DFT results

DFT-r2SCAN run on NaBa2Sc2Os6Si6 (I4/mmm) finished: formation enthalpy = -0.6 eV atom⁻¹